First-principles data

When a 2D sheet of 2H-WTe2 (P63/mmc) (1-layer) is calculated with rev-vdW-DF2, the CBM effective mass is 0.32 m_0.